Simulation summary

compound; symmetry; system; method; remark; IP [eV]
β-Y2Si2O7; C2/m; (110) surface, 16.3 Å film; r2SCAN meta-GGA; -; 6.55
SnSSe; -; isolated sheet; DFT (PBEsol); doubtful; 6.31